Calculated properties

r²SCAN predicts that ZrInSn$_{2}$ (No. 123) has a magnitude of C$_{Q}$(In) of 383 MHz, a highest NQR transition frequency for In of 63.8 MHz, a V$_{zz}$ at the Sn nucleus of 10.2 ×10²¹ V/m² and a Sn quadrupolar asymmetry parameter η$_{Q}$ of 0.00.
r²SCAN+rVV10 gives NaLiTe (No. 62) a magnitude of C$_{Q}$(Li) of 0.011 MHz, a highest NQR transition frequency for Li of 0.006 MHz, a V$_{zz}$ at the Te nucleus of 1.98 ×10²¹ V/m² and a Te quadrupolar asymmetry parameter η$_{Q}$ of 0.97.
r²SCAN gives LaSc(BO$_{3}$)$_{2}$ (No. 148) a magnitude of C$_{Q}$(Sc) of 7.52 MHz, a highest NQR transition frequency for Sc of 1.61 MHz, a V$_{zz}$ at the B nucleus of 2.72 ×10²¹ V/m², a B quadrupolar asymmetry parameter η$_{Q}$ of 0.00, a magnitude of C$_{Q}$(B) of 2.67 MHz and a highest NQR transition frequency for B of 1.34 MHz.
r²SCAN+rVV10 gives Cs2Ce2ScS6 (C2/m) a magnitude of C$_{Q}$(Sc) of 2.97 MHz and a highest NQR transition frequency for Sc of 0.569 MHz.
r²SCAN predicts that MnAu3In (P21/m) has a magnitude of C$_{Q}$(In) of 20.1 MHz and a highest NQR transition frequency for In of 3.32 MHz.
r²SCAN predicts that BaGeOF$_{4}$ (No. 57) has a magnitude of C$_{Q}$(Ge) of 25.2 MHz, a highest NQR transition frequency for Ge of 4.07 MHz, a V$_{zz}$ at the O nucleus of 11.2 ×10²¹ V/m², an O quadrupolar asymmetry parameter η$_{Q}$ of 0.57, a magnitude of C$_{Q}$(O) of 6.93 MHz and a highest NQR transition frequency for O of 1.97 MHz.
r²SCAN predicts that SrPt$_{2}$AlSi (No. 129) has a magnitude of C$_{Q}$(Al) of 2.64 MHz, a highest NQR transition frequency for Al of 0.791 MHz, a V$_{zz}$ at the Si nucleus of -0.72 ×10²¹ V/m² and a Si quadrupolar asymmetry parameter η$_{Q}$ of 0.00.
r²SCAN+rVV10 gives Cu2HgI3Cl (Cm) a magnitude of C$_{Q}$(Cl) of 17.0 MHz and a highest NQR transition frequency for Cl of 8.51 MHz.
r²SCAN predicts that CrCoNi$_{3}$ (No. 11) has a magnitude of C$_{Q}$(Co) of 22.7 MHz and a highest NQR transition frequency for Co of 4.44 MHz.
r²SCAN+rVV10 predicts that Na$_{2}$LiInSb$_{2}$ (No. 72) has a magnitude of C$_{Q}$(Li) of 0.048 MHz, a highest NQR transition frequency for Li of 0.026 MHz, a V$_{zz}$ at the In nucleus of 3.64 ×10²¹ V/m², an In quadrupolar asymmetry parameter η$_{Q}$ of 0.07, a magnitude of C$_{Q}$(In) of 68.0 MHz and a highest NQR transition frequency for In of 11.3 MHz.
r²SCAN predicts that Mg2NiPd9 (P4/mmm) has a magnitude of C$_{Q}$(Ni) of 24.4 MHz and a highest NQR transition frequency for Ni of 12.2 MHz.
r²SCAN+U gives Rb$_{2}$InNp$_{3}$O$_{12}$ (No. 12) a magnitude of C$_{Q}$(In) of 55.8 MHz and a highest NQR transition frequency for In of 9.01 MHz.
r²SCAN predicts that NaAlGe (P4/nmm) has a magnitude of C$_{Q}$(Al) of 1.14 MHz, a highest NQR transition frequency for Al of 0.341 MHz, a V$_{zz}$ at the Ge nucleus of -0.84 ×10²¹ V/m², a Ge quadrupolar asymmetry parameter η$_{Q}$ of 0.00, a magnitude of C$_{Q}$(Ge) of 3.96 MHz and a highest NQR transition frequency for Ge of 0.660 MHz.
r²SCAN gives TaCrGe (No. 62) a magnitude of C$_{Q}$(Cr) of 8.61 MHz, a highest NQR transition frequency for Cr of 4.34 MHz, a V$_{zz}$ at the Ge nucleus of -1.75 ×10²¹ V/m², a Ge quadrupolar asymmetry parameter η$_{Q}$ of 0.73, a magnitude of C$_{Q}$(Ge) of 8.28 MHz and a highest NQR transition frequency for Ge of 1.32 MHz.
r²SCAN gives ilmenite CdSnO3 (R-3) a magnitude of C$_{Q}$(O) of 3.57 MHz and a highest NQR transition frequency for O of 1.02 MHz.
r²SCAN+rVV10 predicts that AgW2O2F9 (P2/c) has a magnitude of C$_{Q}$(O) of 3.19 MHz and a highest NQR transition frequency for O of 0.958 MHz.
r²SCAN predicts that Cu$_{2}$CoTi$_{3}$S$_{8}$ (No. 166) has a magnitude of C$_{Q}$(Co) of 5.55 MHz, a highest NQR transition frequency for Co of 1.19 MHz, a V$_{zz}$ at the Ti nucleus of -1.58 ×10²¹ V/m², a Ti quadrupolar asymmetry parameter η$_{Q}$ of 0.61, a magnitude of C$_{Q}$(Ti) of 9.44 MHz and a highest NQR transition frequency for Ti of 1.94 MHz.
r²SCAN+U+rVV10 gives CuNiF$_{2}$ (No. 166) a magnitude of C$_{Q}$(Ni) of 1.14 MHz, a highest NQR transition frequency for Ni of 0.570 MHz, a V$_{zz}$ at the F nucleus of -0.97 ×10²¹ V/m² and a F quadrupolar asymmetry parameter η$_{Q}$ of 0.00.
r²SCAN gives Zn$_{2}$Ta$_{2}$O$_{7}$ (No. 15) a magnitude of C$_{Q}$(Ta) of 1224 MHz and a highest NQR transition frequency for Ta of 260 MHz.
r²SCAN+U gives CrNb$_{2}$O$_{6}$ (No. 15) a magnitude of C$_{Q}$(Nb) of 34.0 MHz and a highest NQR transition frequency for Nb of 5.46 MHz.
r²SCAN predicts that Ca2Ni2Sn (C2/c) has a magnitude of C$_{Q}$(Ni) of 4.70 MHz, a highest NQR transition frequency for Ni of 2.38 MHz, a V$_{zz}$ at the Sn nucleus of -4.96 ×10²¹ V/m² and a Sn quadrupolar asymmetry parameter η$_{Q}$ of 0.17.
r²SCAN+U gives MgCrF$_{6}$ (No. 148) a magnitude of C$_{Q}$(Cr) of 38.2 MHz, a highest NQR transition frequency for Cr of 19.1 MHz, a V$_{zz}$ at the F nucleus of 11.2 ×10²¹ V/m² and a F quadrupolar asymmetry parameter η$_{Q}$ of 0.23.
r²SCAN+U+rVV10 gives CsCoCl$_{3}$ (No. 194) a magnitude of C$_{Q}$(Co) of 86.5 MHz, a highest NQR transition frequency for Co of 18.5 MHz, a V$_{zz}$ at the Cl nucleus of -8.05 ×10²¹ V/m², a Cl quadrupolar asymmetry parameter η$_{Q}$ of 0.40, a magnitude of C$_{Q}$(Cl) of 15.9 MHz and a highest NQR transition frequency for Cl of 8.16 MHz.
r²SCAN+U predicts that NiCoFeO$_{4}$ (No. 74) has a magnitude of C$_{Q}$(Co) of 29.8 MHz, a highest NQR transition frequency for Co of 6.39 MHz, a V$_{zz}$ at the Fe nucleus of 0.89 ×10²¹ V/m² and a Fe quadrupolar asymmetry parameter η$_{Q}$ of 0.55.
r²SCAN gives CaSc$_{2}$Pd$_{4}$Zn (No. 166) a magnitude of C$_{Q}$(Sc) of 13.7 MHz, a highest NQR transition frequency for Sc of 2.94 MHz, a V$_{zz}$ at the Zn nucleus of -2.97 ×10²¹ V/m², a Zn quadrupolar asymmetry parameter η$_{Q}$ of 0.00, a magnitude of C$_{Q}$(Zn) of 8.75 MHz and a highest NQR transition frequency for Zn of 2.63 MHz.
r²SCAN+U+rVV10 predicts that Cs$_{2}$GaTiCl$_{6}$ (No. 71) has a magnitude of C$_{Q}$(Ga) of 1.52 MHz, a highest NQR transition frequency for Ga of 0.761 MHz, a V$_{zz}$ at the Ti nucleus of 8.72 ×10²¹ V/m², a Ti quadrupolar asymmetry parameter η$_{Q}$ of 0.09, a magnitude of C$_{Q}$(Ti) of 52.1 MHz and a highest NQR transition frequency for Ti of 11.1 MHz.
r²SCAN gives La2CeAu2Zn2Si4 (Immm) a magnitude of C$_{Q}$(Zn) of 10.9 MHz and a highest NQR transition frequency for Zn of 3.28 MHz.
r²SCAN gives ThAl3 (P63/mmc) a magnitude of C$_{Q}$(Al) of 1.59 MHz and a highest NQR transition frequency for Al of 0.464 MHz.
r²SCAN gives Ta$_{2}$GaB (No. 194) a magnitude of C$_{Q}$(Ga) of 55.9 MHz, a highest NQR transition frequency for Ga of 28.0 MHz, a V$_{zz}$ at the B nucleus of 0.07 ×10²¹ V/m², a B quadrupolar asymmetry parameter η$_{Q}$ of 0.00, a magnitude of C$_{Q}$(B) of 0.072 MHz and a highest NQR transition frequency for B of 0.036 MHz.
r²SCAN predicts that Ca$_{2}$Ni$_{7}$ZnAs$_{3}$ (No. 119) has a magnitude of C$_{Q}$(Zn) of 2.26 MHz and a highest NQR transition frequency for Zn of 0.679 MHz.
r²SCAN+rVV10 predicts that CaAl$_{2}$Br$_{8}$ (No. 12) has a magnitude of C$_{Q}$(Al) of 4.79 MHz and a highest NQR transition frequency for Al of 1.42 MHz.
r²SCAN gives Ti$_{2}$V$_{3}$Ru (No. 194) a magnitude of C$_{Q}$(V) of 1.40 MHz, a highest NQR transition frequency for V of 0.285 MHz, a V$_{zz}$ at the Ru nucleus of 14.2 ×10²¹ V/m², a Ru quadrupolar asymmetry parameter η$_{Q}$ of 0.00, a magnitude of C$_{Q}$(Ru) of 158 MHz and a highest NQR transition frequency for Ru of 47.4 MHz.